Simulation summary

Q: What does r2SCAN on r2SCAN+rVV10 geometries give for a C atom (in C4H10AlO4; bonded to 3 H and O) of the adsorbed product of the step O-AlMe(OiPr)* + O3 → O-Al(OiPr)(OOOMe)* (earlier: AlMe2(OiPr) monomer binds at O-H and loses Me as CH4) on OH-terminated α-cristobalite SiO$_{2}$(101) bearing 4.9 single Si–OH groups per square nanometer (coverage 0.61 per nm²) (remark: the product may have lower forms)?
A: The Bader charge of C (ground state) is 0.46 e, the Bader charge of C (with the core hole, counting its charge) is -0.60 e and the adsorbate's gain of Bader electrons with the core hole (which overstates the charge transfer) is 0.07.

Q: What does HSE06 ΔSCF on r2SCAN+rVV10 geometries give for an N atom (in C8H25HfN4; bonded to H, 2 C and Hf; donating an H bond to O) of reacted Hf(NMe2)4 (turned into C8H25HfN4 (with H from the slab, on O)) on β-Si3N4(0001) with 6.0 OH and 6.0 NH per nm² (coverage 0.67 per nm²) (remark: not checked against measurements; the surface is metastable, as it has a lower form; other products may be lower)?
A: The core-level N 1s binding-energy shift (relative to N bonded to 2 C and Hf in gaseous Hf(NMe2)4) is 2.86 eV.

Q: What does r²SCAN give for B at the Ga position (B$_{\mathrm{Ga}}$) in indium gallium zinc oxide (R3m) (ordered model, neutral)?
A: The distance from B to O (the nearest O) is 1.48 Å, the stretching force constant between B and O (the nearest O) is 9.2 eV/Å², the distance from B to O (the 2nd to 4th nearest O) is 1.55 Å, the stretching force constant between B and O (the 2nd to 4th nearest O) is 2.3 eV/Å², the distance from B to O (the 5th nearest O) is 3.29 Å and the stretching force constant between B and O (the 5th nearest O) is -0.7 eV/Å².

Task: estimate the PBEsol ΔSCF on r2SCAN+rVV10 geometries result for a C atom (in C2H5Zn; bonded to 2 H, C and Zn) of the adsorbed product of the step O-H* + ZnEt2 → O-ZnEt* + C2H6 on HfO$_{2}$($\bar{1}$11) (monoclinic, hydroxylated, 2.3 terminal OH nm⁻² + 2.3 bridging OH nm⁻²) (coverage 0.76 per nm²) (remark: not checked against measurements; the product may have lower forms).
Answer: core-level C 1s binding-energy shift (relative to C bonded to 2 H, C and Zn in gaseous ZnEt2) -0.80 eV

Q: What does a collision-limit estimate on CCSD(T)//PBE0-D3(BJ) give for the gas-phase reaction PH2(hmds) → PH2 + hmds (hmds: bis(trimethylsilyl)amido) (remark: not checked against measurements)?
A: The log10 of an upper bound on the high-pressure rate constant in s⁻¹ (200 °C) is -17.0, the log10 of an upper bound on the high-pressure rate constant in s⁻¹ (300 °C) is -10.6 and the log10 of an upper bound on the high-pressure rate constant in s⁻¹ (400 °C) is -6.2.

Task: estimate the PBEsol result for Pca2₁ HfO$_{2}$ with 3.12% Mg on cation sites, compensated by vacancies on 1.56% of O sites ((001) film at 0% biaxial strain, one quasi-random Hf31MgO63 cell, uniform polarization reversal through the tetragonal structure) (remark: the same calculation in r2SCAN+rVV10 missed its lab check; the tetragonal structure is distorted; real films switch at far lower fields).
Answer: intrinsic coercive field from the path's steepest slope (forward) 17.7 MV/cm and intrinsic coercive field from the path's steepest slope (backward) 14.9 MV/cm

Task: estimate the PBEsol on r2SCAN geometries result for Ta-site Pt in amorphous Ta$_{4}$N$_{5}$ (mean over sites) (remark: not checked against measurements; a learned potential made the glass; other atoms move most in some hops; some hops don't start from their lowest state; sites were chosen for an easy hop of the host's atom).
Answer: barrier to hop into a neighbouring Ta vacancy 1.04 eV

Task: estimate the r2SCAN+rVV10 result for MoO2Cl2 adsorbed on a full inhibitor layer of butanal (bound by butanal → C4H7O* + ½ H2; 5.9 per nm²), less one molecule per cell, on clean (110) surface of molybdenum (1.54 nm² cell) (remark: not checked against measurements; the adsorbed precursor is ionized, so this holds only at about one per cell).
Answer: molecular adsorption energy (negative if bound) -0.82 eV

Q: What does CCSD(T)//PBE0-D3(BJ) give for the gas-phase reaction Mo(OMe)6 → MoH(OMe)5 + HCHO (remark: not checked against measurements)?
A: The activation enthalpy at 298 K (one step) is 204.2 kJ/mol.

Task: estimate the r²SCAN result for a Ga atom (bonded to 4 O; 3.23 Å from the defect) at an O vacancy (charge +2; the missing O was bonded to 4 In; nearest metals In at 2.0 Å, In at 2.2 Å, In at 2.5 Å, Ga at 3.2 Å and In at 3.5 Å) in non-crystalline In-Ga oxide of metal composition In:Ga = 1:2 (remark: such values missed their lab check; a learned potential made the glass; includes a lasting rearrangement of the glass).
Answer: quadrupole coupling C_Q of ⁷¹Ga 3.4 MHz and field-gradient asymmetry η 0.82

Q: What does r2SCAN+rVV10 give for the reaction Cl(g) → Cl(surface) on clean p(2×2)-reconstructed Si(100) surface with asymmetric (buckled) dimers after uptake of 13.5 Cl atoms/nm² (1.18 nm² cell) (remark: this method missed its lab check on metals; a rebuilt layer, which a real surface needn't reach)?
A: The mean reaction energy (from zero up to this coverage) is -3.53 eV.

Task: estimate the rev-vdW-DF2//r2SCAN+rVV10 result for the reaction HfCl4 → HfCl3* + Cl* at a full inhibitor layer of ethanethiol (bound by EtSH → C2H5S* + ½ H2; 6.1 per nm²) on clean (111) surface of copper (1.48 nm² cell) (remark: not checked against measurements; from a constrained structure, not a true saddle; includes a rearrangement of the surface; the inhibitors move aside, over an unknown barrier).
Answer: transition-state energy (relative to the separated reactants) 0.69 eV, activation barrier (from the adsorbed state) 0.96 eV and shift of the transition-state energy by the inhibitor (inhibited less uninhibited surface, each at its best site) 1.32 eV

Task: estimate the r²SCAN result for a free-standing 3.06 nm thick (111) film of TiN (Fm-3m) (25 atomic layers, both faces Ti-terminated, 300 K, current along [10-1]) (remark: not checked against measurements; magnetic here, unlike the bulk, perhaps spuriously).
Answer: ballistic conductance per width (Fermi level shifted by -0.2 eV) 25.9 G₀/nm, ballistic conductance per width (Fermi level shifted by -0.1 eV) 27.3 G₀/nm, ballistic conductance per width (Fermi level shifted by +0.1 eV) 29.5 G₀/nm and ballistic conductance per width (Fermi level shifted by +0.2 eV) 31.0 G₀/nm

Q: What does r2SCAN + T-matrix and Boltzmann transport give for Li on Sn's site in rutile SnO2 (P42/mnm) (charge -3, no free-carrier scattering, 1e20 defects/cm³, averaged over directions) (remark: this method missed its lab check on dopants that give free carriers; the defect's scattering is probably a little low)?
A: The reduction of the lattice thermal conductivity at 300 K is 36 % and the added thermal resistivity at 300 K is 12 m K/kW.

Q: What does r²SCAN give for interstitial O in NiAl (Pm-3m) (most stable site without zero-point energy, O next to 2 Al and 2 Ni) (remark: rough, from a coarse k-mesh)?
A: The relaxation volume is 11.2 Å³.

Q: What does CCSD(T)//ωB97X-D3(BJ) give for the gas-phase dissociation AlEt → Al + C2H5 (remark: not checked against measurements)?
A: The bond dissociation energy at 0 K is 2.77 eV.

Task: estimate the r²SCAN result for the antiphase boundary on (112) in BAs (F-43m) (mean of two inequivalent boundaries).
Answer: expansion normal to the fault 0.025 Å

Q: What does r2SCAN+rVV10 give for SiH$_{2}$ adsorbed at the bare (100) face of cubic TaN, distorted (coverage 0.65 per nm², intact) (remark: the thin slab distorts; the surface is metastable, as it has a lower form; a bond of the surface opens)?
A: The net Bader charge on the adsorbate is 1.58 e and the work function change on adsorption is 0.27 eV.

Q: What does PBE0-D3(BJ)//ωB97X-D3(BJ) give for the reactant complex of the gas-phase insertion MoCl5 + SiH2 → Mo(SiH2Cl)Cl4 (doublet) (remark: not checked against measurements)?
A: The enthalpy at 298 K relative to the separated reactants is -146.0 kJ/mol.

Q: What does scalar-relativistic r2SCAN give for the isolated neutral Mg–Hf diatomic system (lowest electronic state found, spin-unrestricted)?
A: The expectation value of S² (1.2 Å apart) is 6.17, the expectation value of S² (1.3 Å apart) is 6.21, the expectation value of S² (1.4 Å apart) is 6.02, the expectation value of S² (1.5 Å apart) is 0.00, the expectation value of S² (1.6 Å apart) is 0.00 and the expectation value of S² (1.8 Å apart) is 6.02.

Task: estimate the HSE06 result for an In monovacancy (V$_{\mathrm{In}}$) in bixbyite indium sesquioxide (Ia$\bar{3}$) (on the In site with 6 O neighbours at a mean 2.19 Å, net spin 1 μB at charge 0 and 0 μB at charge -1) (remark: one charge is never the lowest (negative U)).
Answer: mass-weighted displacement ΔQ between the charge states (0/-1) 3.46 amu^½ Å and largest displacement of an atom between the charge states (0/-1) 0.13 Å

Q: What does r²SCAN give for the Σ7 (321)[-111] symmetric tilt grain boundary in rock-salt ZrN?
A: The shortest N-N distance is 2.67 Å, the shortest N-Zr distance is 2.14 Å and the shortest Zr-Zr distance is 2.77 Å.

Task: estimate the rev-vdW-DF2 result for CH$_{2}$CC* → CH$_{2}$C* + C* on Ru(0001) (remark: not checked against measurements).
Answer: reaction energy (each species adsorbed separately) -0.57 eV

Task: estimate the r²SCAN result for carbon (Fd$\bar{3}$m) (in uniaxial strain normal to (100), lateral lattice held).
Answer: strain energy (at 18% tensile strain) 538.2 meV/atom, strain energy (at 21% tensile strain) 712.5 meV/atom, strain energy (at 24% tensile strain) 904.8 meV/atom, strain energy (at 27% tensile strain) 1113.1 meV/atom and strain energy (at 30% tensile strain) 1335.1 meV/atom